Calculated properties

Compound & Symmetry & Case & Method & Remark & Result & experiment \\
\hline
hexagonal NiFeGe & - & +2.4% biaxial strain in the (11-20) plane, other dimensions held & LDA (VWN) & - & electronic DOS in a window of about ±0.2 eV centered on the Fermi energy 1.096 states/eV per atom; spin polarization near EF -56.23 %; max. atomic spin moment ms 2.357 μ_B & - \\
β′-AgCd & - & - & DFT (PBEsol) & doubtful & average band velocity magnitude at EF 14.61 10⁵ m/s & - \\
CsCl-type CoHf & - & - & DFT (LDA) & not the ground state; doubtful & net magnetic moment μ 0.00 Bohr magnetons per atom & - \\
CsMgF3 & Pm-3m & - & PBEsol+D3(BJ) & - & relative permittivity εr (electronic contribution, averaged over directions) 2.502; static refractive index n(0) averaged over directions 1.582; birefringence (ne − no) 0.000 & - \\
scheelite-type HfGeO4 & - & - & WC & doubtful: it includes the strain energy of another functional's geometry & ΔEf -2.80 eV per atom & - \\
rock-salt ScSb & - & - & DFT (PBEsol) & - & theoretical density 5.649 g/cm3; nearest-neighbor distance averaged over all atoms 2.905 angstrom; a-axis lattice constant 5.809 angstrom; mean bond length between the Sb site and its 6 nearest neighbours 2.905 angstrom & a = 5.85 Å (rock salt) \\
H2PtO2 & P-3m1 & on the lattice of H2NiO2 & rev-vdW-DF2 & - & electronic DOS in a window of about ±0.2 eV centered on the Fermi energy 0.818 states/eV per atom & - \\
MgAl & R-3m & - & PW91 & - & calculated energy band gap 0.00 eV & MgAl (phase not stated): band gap = 0 eV (metallic, no gap) \\
AgK2SbBr6 & Fm-3m & at 4 GPa & DFT (PBEsol) & - & V/N 29.9 Å³ per atom & - \\
BaPbHf2O6 & I4mm & - & DFT (LDA) & - & CBM effective mass 0.41 m0 & - \\
Zr2P2S & P63/mmc & - & BLYP & - & N(EF) 0.052 states/eV per atom & - \\
Bi3SbSeTe5 & Cm & - & PBE+D3(BJ)+SOC & doubtful: it includes the strain energy of another functional's geometry & ΔEf -0.19 eV per atom & - \\
Ni6FeMn & P4/mmm & +1.6% biaxial strain in the (001) plane & DFT (LDA) & - & a-axis lattice constant 3.508 angstrom; c lattice constant 13.56 angstrom; theoretical density 9.209 g/cm3; nearest-neighbor distance averaged over all atoms 2.431 angstrom; shortest Fe–neighbor distance in the first coordination shell 2.422 angstrom; distance from iron to the furthest atom in its first coordination sphere 2.481 angstrom & - \\
MoWV2S8 & P-6m2 & +2% uniaxial strain along [1-100] & PBE+D3(BJ) & - & a-axis lattice constant 3.190 angstrom; c lattice constant 23.61 angstrom; theoretical density 5.157 g/cm3; nearest-neighbor distance averaged over all atoms 2.372 angstrom; shortest S–neighbor distance in the first coordination shell 2.343 angstrom; distance from sulfur to the furthest atom in its first coordination sphere 2.420 angstrom & - \\
HfTa2Nb2C5 & P-1 & C2/m order & DFT (PBEsol) & - & V/N 11.2 Å³ per atom & - \\
ZrS2 & Pca21 & - & HSE06@PBE & - & calculated smallest valence-to-conduction band gap at the same k-point 2.203 eV & - \\